Q: What does sX-LDA give for epsilon-indium sulphide(10-10) (d_slab = 3.8 Å)?
A: The calculated smallest direct gap is 2.486 eV.
As measured, bulk In2S3 (β, tetragonal, spinel type, I41/amd) has a smallest direct gap of 2.03 eV.